Calculated properties

Task: estimate the DFT-r2SCAN result for the tetragonal ZrPd₃ (100) surface [I4/mmm] (7.9 Å film).
Answer: calculated Eg 0.00 eV

Task: estimate the BEEF-vdW result for the tetragonal LuAg₄ (100) surface [I4/m] (9.9 Å film).
Answer: calculated Eg 0.00 eV